{"formula": "gaseous CoH(cod)", "case": "name: (1,5-cyclooctadiene)hydridocobalt", "xc": "r²SCAN-D4//ωB97X-D3(BJ)", "remark": "the singlet is spin-contaminated, so the true gap may differ much; a ground state's spin is unsure", "singlet–triplet electronic energy gap (E_S − E_T) [eV]": 0.33}
{"formula": "gaseous VCpF⁺", "case": "triplet, cation of: (cyclopentadienyl)fluorovanadium", "xc": "r²SCAN-D4//ωB97X-D3(BJ)", "remark": "the singlet is spin-contaminated, so the true gap is probably about twice this", "singlet–triplet electronic energy gap (E_S − E_T) [eV]": 0.13}
{"formula": "gaseous Cr(C6H6)(CO)2", "case": "name: (benzene)dicarbonylchromium", "xc": "ωB97M-V//ωB97X-D3(BJ)", "remark": "a ground state's spin is unsure", "singlet–triplet electronic energy gap (E_S − E_T) [eV]": 0.12}
{"formula": "gaseous Cu(OH)(iPr-amd)⁺", "case": "triplet, cation of: (N,N'-diisopropylacetamidinato)(hydroxo)copper", "xc": "r²SCAN-D4//ωB97X-D3(BJ)", "remark": "the singlet is spin-contaminated, so the true gap is probably about twice this", "singlet–triplet electronic energy gap (E_S − E_T) [eV]": 0.11}